We ran RPBE on rescaled r²SCAN geometries on an unsupported Ø 0.49 nm nanowire with [0001] axial orientation, made of hexagonal Ru (ruthenium metal) (P6_3/mmc) (6 atoms per unit cell, T = 300 K, transport along the wire axis) (remark: not checked against measurements) and found that its ballistic conductance Gb is 3.83 G₀, its ballistic conductance per unit area is 1.53 ×10¹⁵ S/m², its conductance per unit cross section relative to bulk in the ballistic limit is 0.925, its σ/σ_bulk (same constant τ) is 0.621 and its majority-spin ballistic conductance fraction G_maj/(G_maj + G_min) is 39 %.
We ran RPBE on rescaled r²SCAN geometries on an unsupported Ø 0.99 nm nanowire with [111] axial orientation, made of cubic Cu (copper) (Fm-3m) (42 atoms per unit cell, T = 300 K, transport along the wire axis) (remark: not checked against measurements) and found that its ballistic conductance Gb is 7.74 G₀, its ballistic conductance per unit area is 0.734 ×10¹⁵ S/m², its conductance per unit cross section relative to bulk in the ballistic limit is 0.689 and its σ/σ_bulk (same constant τ) is 0.487.
When an unsupported Ø 0.55 nm nanowire with [110] axial orientation, made of cubic Au (gold) (Fm-3m) (4 atoms per unit cell, T = 300 K, transport along the wire axis) is calculated with r2SCAN meta-GGA (remark: not checked against measurements), the ballistic conductance Gb is 3.00 G₀, the ballistic conductance per unit area is 0.965 ×10¹⁵ S/m², the conductance per unit cross section relative to bulk in the ballistic limit is 1.07 and the σ/σ_bulk (same constant τ) is 1.03.
We ran RPBE on rescaled r²SCAN geometries on an unsupported Ø 0.44 nm nanowire with [100] axial orientation, made of tetragonal TaAs (tantalum arsenide) (I4_1md) (3 atoms/cell, cell formula TaAs2, 300 K, I ∥ wire axis) (remark: not checked against measurements; the relaxation wasn't fully converged) and found that its ballistic conductance at E − EF = -0.2 eV is 2.79 G₀, its ballistic conductance at E − EF = -0.1 eV is 2.12 G₀, its ballistic conductance at E − EF = +0.1 eV is 0.866 G₀ and its ballistic conductance at E − EF = +0.2 eV is 0.592 G₀.
When a free-standing 0.96 nm diameter [111] nanowire of RuAl (Pm-3m) (28 atoms per repeat, as Al14Ru14, 300 K, current along the wire) is calculated with RPBE on rescaled r²SCAN geometries (remark: not checked against measurements; functionals differ widely on its moments), the ballistic conductance Gb is 5.25 G₀, the ballistic conductance per unit area is 0.552 ×10¹⁵ S/m², the conductance per unit cross section relative to bulk in the ballistic limit is 0.409, the σ/σ_bulk (same constant τ) is 0.180 and the majority-spin ballistic conductance fraction G_maj/(G_maj + G_min) is 46 %.
When a free-standing 0.64 nm diameter [111] nanowire of RhSi (P213) (20 atoms per repeat, as Rh10Si10, 300 K, current along the wire) is calculated with PBEsol on rescaled r²SCAN geometries (remark: not checked against measurements), the ballistic conductance at E − EF = -0.2 eV is 3.05 G₀, the ballistic conductance at E − EF = -0.1 eV is 1.72 G₀, the ballistic conductance at E − EF = +0.1 eV is 1.38 G₀ and the ballistic conductance at E − EF = +0.2 eV is 0.434 G₀.
We ran PBEsol on rescaled r²SCAN geometries on an unsupported Ø 0.87 nm nanowire with [100] axial orientation, made of cubic Ag (elemental silver) (Fm-3m) (14 atoms per unit cell, T = 300 K, transport along the wire axis) (remark: not checked against measurements) and found that its ballistic conductance Gb is 6.77 G₀, its ballistic conductance per unit area is 0.913 ×10¹⁵ S/m², its conductance per unit cross section relative to bulk in the ballistic limit is 1.05 and its σ/σ_bulk (same constant τ) is 0.775.
We ran PBEsol on rescaled r²SCAN geometries on a free-standing 1.65 nm diameter [110] nanowire of MoSi2 (I4/mmm) (72 atoms per repeat, as Mo24Si48, 300 K, current along the wire) (remark: not checked against measurements; the k-mesh may miscount a channel) and found that its ballistic conductance Gb is 4.64 G₀, its ballistic conductance per unit area is 0.170 ×10¹⁵ S/m², its conductance per unit cross section relative to bulk in the ballistic limit is 1.40 and its σ/σ_bulk (same constant τ) is 0.368.
When a free-standing 1.21 nm diameter [2-1-10] nanowire of MoP (P-6m2) (26 atoms per repeat, as Mo13P13, 300 K, current along the wire) is calculated with r2SCAN meta-GGA (remark: not checked against measurements; magnetic here, unlike the bulk, perhaps spuriously; functionals differ widely on its moments; the k-mesh may miscount a channel), the ballistic conductance Gb is 5.77 G₀, the ballistic conductance per unit area is 0.386 ×10¹⁵ S/m², the conductance per unit cross section relative to bulk in the ballistic limit is 0.644, the σ/σ_bulk (same constant τ) is 0.306 and the majority-spin ballistic conductance fraction G_maj/(G_maj + G_min) is 39 %.
We ran RPBE on rescaled r²SCAN geometries on an unsupported Ø 0.49 nm nanowire with [110] axial orientation, made of cubic AlIr (Pm-3m) (6 atoms/cell, cell formula Al3Ir3, 300 K, I ∥ wire axis) (remark: not checked against measurements; functionals differ widely on its moments; its moments gain little, and may vanish with more k-points) and found that its ballistic conductance at E − EF = -0.2 eV is 1.77 G₀, its ballistic conductance at E − EF = -0.1 eV is 2.15 G₀, its ballistic conductance at E − EF = +0.1 eV is 2.88 G₀ and its ballistic conductance at E − EF = +0.2 eV is 2.98 G₀.
When an unsupported Ø 0.65 nm nanowire with [0001] axial orientation, made of hexagonal NbSi2 (niobium disilicide) (P6_222) (15 atoms/cell, cell formula Nb5Si10, 300 K, I ∥ wire axis) is calculated with PBEsol + non-self-consistent spin-orbit coupling on rescaled r²SCAN geometries (remark: not checked against measurements; partly reconstructed from the ideal cut), the ballistic conductance at E − EF = -0.2 eV is 2.65 G₀, the ballistic conductance at E − EF = -0.1 eV is 2.89 G₀, the ballistic conductance at E − EF = +0.1 eV is 3.00 G₀ and the ballistic conductance at E − EF = +0.2 eV is 2.11 G₀.
We ran PBEsol + non-self-consistent spin-orbit coupling on rescaled r²SCAN geometries on a free-standing 0.61 nm diameter [110] nanowire of PtAl (P213) (14 atoms per repeat, as Al7Pt7, 300 K, current along the wire) (remark: not checked against measurements; partly reconstructed from the ideal cut) and found that its ballistic conductance at E − EF = -0.2 eV is 2.65 G₀, its ballistic conductance at E − EF = -0.1 eV is 2.24 G₀, its ballistic conductance at E − EF = +0.1 eV is 2.37 G₀ and its ballistic conductance at E − EF = +0.2 eV is 3.04 G₀.
We ran PBEsol on rescaled r²SCAN geometries on a free-standing 0.6 nm diameter [111] nanowire of Mo (Im-3m) (5 atoms per repeat, 300 K, current along the wire) (remark: not checked against measurements) and found that its ballistic conductance at E − EF = -0.2 eV is 5.56 G₀, its ballistic conductance at E − EF = -0.1 eV is 5.64 G₀, its ballistic conductance at E − EF = +0.1 eV is 6.00 G₀ and its ballistic conductance at E − EF = +0.2 eV is 6.25 G₀.
We ran RPBE on rescaled r²SCAN geometries on an unsupported Ø 0.57 nm nanowire with [111] axial orientation, made of cubic Ta (tantalum metal) (Im-3m) (4 atoms per unit cell, T = 300 K, transport along the wire axis) (remark: not checked against measurements; partly reconstructed from the ideal cut) and found that its ballistic conductance Gb is 5.13 G₀, its ballistic conductance per unit area is 1.54 ×10¹⁵ S/m², its conductance per unit cross section relative to bulk in the ballistic limit is 0.914, its σ/σ_bulk (same constant τ) is 1.05 and its majority-spin ballistic conductance fraction G_maj/(G_maj + G_min) is 44 %.
We ran PBEsol on rescaled r²SCAN geometries on a free-standing 0.95 nm diameter [111] nanowire of Al (Fm-3m) (31 atoms per repeat, 300 K, current along the wire) (remark: not checked against measurements) and found that its ballistic conductance Gb is 8.52 G₀, its ballistic conductance per unit area is 0.914 ×10¹⁵ S/m², its conductance per unit cross section relative to bulk in the ballistic limit is 0.619 and its σ/σ_bulk (same constant τ) is 0.379.
We ran r2SCAN meta-GGA on an unsupported Ø 0.55 nm nanowire with [100] axial orientation, made of cubic Mo3Si (trimolybdenum silicide) (Pm-3n) (8 atoms/cell, cell formula Mo6Si2, 300 K, I ∥ wire axis) (remark: not checked against measurements; magnetic here, unlike the bulk, perhaps spuriously) and found that its ballistic conductance at E − EF = -0.2 eV is 2.76 G₀, its ballistic conductance at E − EF = -0.1 eV is 2.46 G₀, its ballistic conductance at E − EF = +0.1 eV is 1.29 G₀ and its ballistic conductance at E − EF = +0.2 eV is 2.23 G₀.